crystal & symmetry & theory & result \\
\hline
Y3Fe7B2 & P63/mmc & r2SCAN & plasma frequency 2.07 eV; r.m.s. Fermi speed 2.29 ×10⁵ m/s; resistivity–mean free path product (ρλ) 29.9 ×10⁻¹⁶ Ω m²; minimum unscreened plasma frequency 2.02 eV; largest intraband plasma frequency 2.17 eV; product of bulk resistivity and mean free path (ρ0λ) along the optimal axis 29.4 ×10⁻¹⁶ Ω m² \\
Fr3Rb5H8 & R-3m, No. 166 & r²SCAN+rVV10 & hole effective mass mh* in the (001) plane 0.90 m_0; m*h,∥c 0.69 m_0 \\
germanium selenide & R3m, No. 160 & r2SCAN & me* in the ab plane 0.32 m_0; c-axis electron effective mass 0.16 m_0 \\
ordered Cs0.5Li0.5BBr4 & R-3, No. 148 & r²SCAN+rVV10 & mean Bader effective charge QB of Cs 0.85 e; mean Bader effective charge QB of Li 0.92 e; mean Bader effective charge QB of B 1.51 e; mean Bader effective charge QB of Br -0.60 e \\
Yb2ZnOsO6 & C2/m, No. 12 & r2SCAN & average QTAIM atomic volume of Yb 13.3 Å^3; average QTAIM atomic volume of Zn 8.4 Å^3; average QTAIM atomic volume of Os 10.7 Å^3; average QTAIM atomic volume of O 11.9 Å^3 \\
MnRh2IrS8 & P2/m, No. 10 & r2SCAN & magnetic moment 0.00 Bohr magnetons per atom \\
Co2IrO6 & P42/mnm, No. 136 & r²SCAN+U & me* in the ab plane 3.7 m_0; c-axis electron effective mass 2.2 m_0 \\
LiCd2GaS4 & I-42m, No. 121 & r2SCAN & bulk modulus 52 GPa \\
Al2CrCl8 & Pca21, No. 29 & r²SCAN+U+rVV10 & electric field gradient (EFG) Vzz at chromium nuclei -6.87 ×10²¹ V/m²; asymmetry parameter η of the Cr EFG tensor 0.17; Cr NQCC (absolute value) 24.9 MHz; highest pure quadrupole resonance frequency of chromium 12.5 MHz \\
Pb2CuCl6 & P21/c, No. 14 & r²SCAN+U+rVV10 & volume 24.5 Å3/atom \\
Ca2Pd4P3 & I-4m2, No. 119 & r2SCAN & Re(ε) at 633 nm -0.89; dielectric loss factor ε″ at 633 nm wavelength 15 \\
Sc2ZrNi3Al3 & Amm2, No. 38 & r2SCAN & number of electrons in occupied 3p states per Al atom 2.5; band center ε_3p − EF of occupied Al states -2.80 eV \\
Mg3NiAg2 & P4/mmm, No. 123 & r2SCAN & DOS(EF) 0.38 per eV per atom \\
BaZnF4 & Pnma & r2SCAN & electric field gradient (EFG) Vzz at barium nuclei -8.39 ×10²¹ V/m²; asymmetry parameter η of the Ba EFG tensor 0.90; Ba NQCC (absolute value) 47.9 MHz; highest pure quadrupole resonance frequency of barium 27.0 MHz; electric field gradient (EFG) Vzz at zinc nuclei -4.16 ×10²¹ V/m²; asymmetry parameter η of the Zn EFG tensor 0.94 \\
cesium bromodiiodide & Pnma, No. 62 & r²SCAN+rVV10 & effective hole mass parallel to a 2.2 m_0; m*h,∥c 11 m_0; hole effective mass along the b axis 12 m_0 \\
BaMg2Zn9 & R-3m, No. 166 & r2SCAN & ε2^inter(3 eV) 11; ε2^inter(5 eV) 2.5 \\
Ba6PdS5 & C2/m & r²SCAN+rVV10 shifted to the HSE06 gap & refractive index along a* (λ = 589 nm) 2.75; n (E ∥ b, λ = 589 nm) 2.77; c-axis refractive index at 589 nm 2.79 \\
Cs2NiP2S6 & P21/c, No. 14 & r²SCAN+rVV10 & electron effective mass mn* (density of states) 15 m_0; CB effective density of states at 300 K 1.5e+21 per cm³; E(next same-spin CB) − E(lowest CB) 0.00 eV; mh* 3.9 m_0; density-of-states mass md* for holes 4.4 m_0; VB effective density of states at 300 K 2.3e+20 per cm³ \\
Y3MgNi2 & P4/mmm & r2SCAN & average QTAIM atomic volume of Y 18.1 Å^3; average QTAIM atomic volume of Mg 28.9 Å^3; average QTAIM atomic volume of Ni 24.8 Å^3 \\
CsTmP4O12·6H2O & C2/c, No. 15 & r²SCAN shifted to the HSE06 gap & long-wavelength refractive index 1.54; optical dielectric constant 2.36; RI at 589 nm 1.55; birefringence in the long-wavelength limit 0.011; birefringence at 589 nm 0.011; Abbe number 83 \\
Sr2Pd4Bi3Sb & P-4m2, No. 115 & r²SCAN+rVV10 & reflectance trough wavelength 490 nm; reflectivity at the bottom of the spectral dip 28 % \\
SmTiGe & P4/nmm, No. 129 & r2SCAN & Ti–Ge nearest-neighbor distance 2.74 Å; Sm–Ge nearest-neighbor distance 3.04 Å \\
SrCaMnTiO6 & Pma2 & HSE06 & size of the largest magnetic moment inside any manganese atomic sphere 2.56 Bohr magnetons \\
RaSe3 & P-421m, No. 113 & r²SCAN+rVV10 & number of electrons in occupied 4p states per Se atom 4.6; band center ε_4p − E_VBM of occupied Se states -2.44 eV \\